compound  system  functional  remark  result
fragmentation Ta(NH₃)Br₅(a) → TaBr₅(a) + NH₃(a) on (101̄1)-oriented ε-TaN with nitrogen termination  -  r2SCAN+rVV10//rev-vdW-DF2  the same calculation in rev-vdW-DF2 missed its lab check; the path may rise further; only an estimate, as no saddle converged; a reactant or product has no intact minimum; further bonds break past the saddle  activation barrier from the adsorbed reactant 0.12 eV
(0001)-oriented α-Al₂O₃ with a hydroxylated surface, 15.3 bridge-bonded OH per nm²  reaction O-H* + O-AlBr2* → (O)2AlBr* + HBr (later ligand exchange; following O-H* + AlBr3 → O-AlBr2* + HBr; the grafted Al is bonded to one O and two OH of the surface), 1.37 nm² surface cell  r2SCAN+rVV10  this method missed its lab check on barriers  activation barrier 0.42 eV; reverse barrier (from an intermediate) 0.18 eV; overall barrier (largest rise from any state to a later one, desorption included) 0.80 eV